Simulation summary

formula & case & functional & remark & core-level Pt 4f7/2 binding energy (from the Fermi level, calibrated to one measured line) [eV] & core-level Pt 4f7/2 binding-energy shift (relative to the substrate's own line) [eV] \\
\hline
pristine platinum (111) substrate & surface Pt atom (bonded to 9 Pt, and to Si of the adsorbate; 0.1 Å above the adsorbate-free surface's top heavy atom; one of 2 alike) beside the adsorbed product of the step SiH2Cl* → SiH2* + Cl* (earlier: SiH2Cl2 dissociates at its bond to Cl), coverage 0.94 per nm² & RPBE ΔSCF on r²SCAN+rVV10 geometries & its lab check passed, but had no case like this; the program warned about the relaxation's electronic state; the product may have lower forms & 71.34 & 0.28 \\